formula  case  functional  remark  stretching force constant between Al and Ge (the 4 nearest Ge) [eV/Å²]  stretching force constant between Al and Ge (the 5th to 10th nearest Ge) [eV/Å²]
Ge-I  Al at an interstitial site, q = +1  GGA-PBEsol  from a small supercell, whose images affect the defect strongly; the host's gap nearly or wholly closes in this functional  3.7  1.6